Compound, Symmetry, System, Theory, Remark, Result
Ti5TaC5, P-1, "neutral C vacancy (site 2 of 3), 33-atom cell", DFT-PBEsol, doubtful: it relaxed to a cell whose proportions differ from the given one's by over 8%, density of electronic states g(E) within roughly 0.4 eV on either side of the Fermi level 0.404 states/eV per atom
Zr4NiZn3, P4/mmm, "Hg substituting for Zn (site 2 of 2), 1 in 12", HSE12s, "doubtful: the cells may differ in a second way, such as a distortion that only some of them made, so their differences needn't come from the stated change", density of electronic states g(E) within roughly 0.4 eV on either side of the Fermi level 0.612 states/eV per atom
HfTiInAl, P4mm, -, r2SCAN+SOC, -, density of electronic states g(E) within roughly 0.4 eV on either side of the Fermi level 0.698 states/eV per atom
ZnGeAs2, P-4m2, "In_Ge, 1-in-8 replacement", N12, doubtful, density of electronic states g(E) within roughly 0.4 eV on either side of the Fermi level 0.231 states/eV per atom
Pt6PdSn, P4/mmm, "neutral V_Pt (next to 4 Pd and 8 Pt), periodic cell with 32 atoms", DFT-PBEsol, -, density of electronic states g(E) within roughly 0.4 eV on either side of the Fermi level 1.037 states/eV per atom
TiMo3S7Se, Pm, "Cl substituting for S (site 6 of 7), 1 in 28", r2SCAN+D3(BJ), -, density of electronic states g(E) within roughly 0.4 eV on either side of the Fermi level 0.275 states/eV per atom
CoNi3Al2, P4mm, "neutral V_Ni (site 2 of 3), periodic cell with 24 atoms", DFT-PBEsol, doubtful, density of electronic states g(E) within roughly 0.4 eV on either side of the Fermi level 0.931 states/eV per atom; cell spin magnetic moment 3.609 Bohr magnetons
La2Pd4As3Te, P-4m2, "Bi_As (4-fold site), dopant: Bi, 16.7%", mBEEF, -, density of electronic states g(E) within roughly 0.4 eV on either side of the Fermi level 0.439 states/eV per atom
CaPtSiGe2, I4mm, "Sc_Ca, 1-in-5 replacement", hybrid DFT (HSE06), -, density of electronic states g(E) within roughly 0.4 eV on either side of the Fermi level 0.259 states/eV per atom
IrNi5, C2/m, "neutral Ni vacancy (site 2 of 3), 36-atom cell", DFT (r2SCAN), -, density of electronic states g(E) within roughly 0.4 eV on either side of the Fermi level 1.076 states/eV per atom; spin polarization near the Fermi level -60.15 %; cell spin magnetic moment 28.39 Bohr magnetons; highest spin magnetic moment among all atomic sites 0.944 Bohr magnetons
Mo2Sb3, C2/m, "Bi_Sb (site 3 of 3), 1-in-18 replacement", DFT (r2SCAN), "doubtful: the average over energy may be far from the value at the Fermi level itself, and can even change the other way", density of electronic states g(E) within roughly 0.4 eV on either side of the Fermi level 0.450 states/eV per atom
PdAl3, Pnma, "neutral V_Al (site 1 of 2), periodic cell with 32 atoms", r2SCAN+SOC, -, density of electronic states g(E) within roughly 0.4 eV on either side of the Fermi level 0.281 states/eV per atom